r2SCAN+rVV10 gives a (112)-oriented BiO$_{4}$Y surface (I4$_{1}$/a) (atoms: as cut) an ionisation energy I at the semilocal level of 8.59 eV and a semilocal electron affinity χ = E$_{vac}$ − E$_{C}$ of 6.92 eV.